Formula; Space group; Case; Method; E_surf [J m⁻²]
orthorhombic LuNiRu; Imma; (011)-oriented surface, spin-restricted; r²SCAN; 2.02
Zn2NCl; Pna21; (011) surface; r²SCAN; 0.73
trigonal Mn5Fe; P-3m1; (10-10)-oriented surface; r²SCAN; 2.00
Ba2Pd5Sn3; Ibam; (101) surface; r²SCAN; 0.73
trigonal Ti9C2O4; P-3c1; (10-10)-oriented surface; r²SCAN; 1.95
orthorhombic LaPt5Ge2; Immm; (110)-oriented surface; r²SCAN; 1.03
orthorhombic Zn16Be16OTe31; Imm2; (111)-oriented surface; r²SCAN; 0.32
hexagonal Sc5Ru3; P6_3/mcm; (10-12)-oriented surface; r²SCAN; 1.33
Nd11Ir4Tl9; Cmmm; (100) surface; r²SCAN; 0.91
rhombohedral Li3Ga7; R-3m; (20-25)-oriented surface; r²SCAN; 0.50
triclinic Pd4Cu5Si; P-1; (02-1)-oriented surface; r²SCAN; 1.51
hexagonal HfTiZnN; P6_3mc; (10-11)-oriented surface; r²SCAN; 1.82
ZrW2; Fd-3m; (100) surface; GGA-PBEsol; 3.38
orthorhombic Sr3Sb4; Fdd2; (101)-oriented surface; r2SCAN+rVV10; 0.58
orthorhombic dicalcium lead tetraoxide (Ca2PbO4); Pbam; (111)-oriented surface; r²SCAN; 1.00
trigonal CdZn3O4; P3m1; (10-10)-oriented surface; r²SCAN; 0.94
monoclinic Ta18PtGe11; C2; (20-1)-oriented surface; r²SCAN; 1.90
ScCo3Si2; P6/mmm; (10-10) surface, no spin; r²SCAN; 2.58
monoclinic AgHg2InS4; Cm; (11-1)-oriented surface; r²SCAN; 0.28
orthorhombic ScGa15Mo8O48; Fmm2; (010)-oriented surface; r²SCAN; 0.73
orthorhombic Ca2CuGe; Amm2; (001)-oriented surface; r²SCAN; 0.56
monoclinic Sn5Te7; C2/m; (10-2)-oriented surface; r2SCAN+rVV10; 0.32
hexagonal LaRh3Ge2; P6/mmm; (10-11)-oriented surface; r2SCAN+rVV10; 1.78
PKU-5 (Al4B6O15); -; (4-3-11) surface; r2SCAN+rVV10; 1.47